Computed values

alpha-quartz GeO2 in P3121, trigonal, H(i)–H(i) center, charge 0, C2 symmetry / PBEsol at r2SCAN's lattice / bond length H-H (at the defect) 0.760 Å